First-principles data

With r2SCAN+rVV10, we obtain for Sn23Ge8RuTe32 in No. 8 a formation enthalpy of -0.18 eV per atom. Calculations on Zn3Ga2Se6 in No. 146 with r2SCAN meta-GGA yield a formation enthalpy of -0.78 eV per atom.